Computed values

compound & symmetry & system & method & remark & distance from the Sn atom to its nearest neighbour, O (charge +4) [Å] & displacement of the Sn atom from the lattice site (charge +4) [Å] & distance from the Sn atom to its nearest neighbour, O (charge +3) [Å] & displacement of the Sn atom from the lattice site (charge +3) [Å] & distance from the Sn atom to its nearest neighbour, O (charge 0) [Å] & displacement of the Sn atom from the lattice site (charge 0) [Å] \\
\hline
O4SiZr & I41/amd & substitutional tin impurity at the silicon site (Sn_Si) & DFT (r2SCAN) & this charge state isn't settled & 1.90 & 1.72 & 1.89 & 1.44 & 1.89 & 0.01 \\